Simulation summary

Compound, Case, Method, Remark, Result
Ga2O3 with an amorphous structure, "O atom (bonded to 3 Ga at 1.83 to 2.19 Å) (the higher in coupling of 2 such), sample 3, generated by quenching, no defect introduced", DFT-r2SCAN, such values missed their lab check; a learned potential made the glass, ¹⁷O C_Q 4.96 MHz; EFG asymmetry parameter η 0.56
an isolated pair of neutral Cr and Ru atoms, "lowest electronic state found, spin-unrestricted", scalar-relativistic r²SCAN, -, 2M_S at R = 1.2 Å 2; 2M_S at R = 1.3 Å 2; 2M_S at R = 1.5 Å 2; 2M_S at R = 1.6 Å 2